Q: What does PET-OMat-S (machine-learned potential) give for tetragonal CNVZr [#99]?
A: The E_f is -0.96 eV per atom.

Task: estimate the vdW-DF-cx result for orthorhombic Ge4PoSTe2 [#42].
Answer: E_f -0.15 eV per atom

Q: What does r2SCAN meta-GGA give for rhombohedral F6ReSr [#166]?
A: The E_f is -3.07 eV per atom.

Q: What does DFT-LDA give for TaO2 [R-3m] (remark: doubtful: it includes the strain energy of another functional's geometry)?
A: The E_f is -2.64 eV per atom.

Task: estimate the DFT (PBEsol) result for rhombohedral CsO2Sm [#166].
Answer: E_f -2.49 eV per atom

Q: What does PET-MAD-S 1.6 (machine-learned potential) give for cubic FNSi2Zn6 [#225]?
A: The E_f is 0.24 eV per atom.

Task: estimate the MACE-MPA-0 (machine-learned potential) result for MnFeCo4Ga2 [R-3m] (R-3m order with 50% unlike pairs).
Answer: E_f -0.19 eV per atom

Task: estimate the r2SCAN meta-GGA result for tetragonal Be2Hg2Te5Zn [#119].
Answer: E_f -0.33 eV per atom